First-principles data

* BaSiTe₃(010) surface (P-1), 7.7 Å slab: LDA computed band gap 1.23 eV
* CsAsF₄(100) surface (C2), 19.0 Å slab: HSE06 computed band gap 6.20 eV
* PbCa₂Br₆ (C2/m), two-dimensional structure, 1-layer: r2SCAN+rVV10+SOC computed band gap 3.40 eV
* InAl₅P₂Bi₄ (P1): optB88-vdW computed band gap 0.00 eV
* Fe₃Cr₃GeAs₂(10-10) surface (P-62m), 20.4 Å slab: HSE06 computed band gap 0.00 eV
* CN (Pnnm): HSEsol computed band gap 5.18 eV
* PbHgO₃(11-20) surface (R-3), 11.6 Å slab: PBEsol computed band gap 0.17 eV
* GaBiO₃(010) surface (Pmc2₁), 11.8 Å slab: r²SCAN computed band gap 1.80 eV
* HgZn4Te5 (Imm2): HSE06 computed band gap 1.52 eV
* LaPtPdIn (P-6m2), (11-20) surface, 11.5 Å film: optB88-vdW computed band gap 0.00 eV
* Sc₃Sb₂S (P-3m1): r²SCAN computed band gap 0.00 eV
* Cd2MgZnO4 (P1): mBJ computed band gap 2.24 eV
* P₄N₆O(010) surface (Pnnm), 6.9 Å slab: HSE06 computed band gap 3.71 eV
* SnCs₂Cl₄I₂ (I4/mmm): HSE06 computed band gap 2.60 eV
* MgSeO₄(100) surface (I-4), 13.5 Å slab: HSE06 computed band gap 5.35 eV
* Nb₅SiAs₂(100) surface (I4/mcm), 10.0 Å slab: optB88-vdW computed band gap 0.00 eV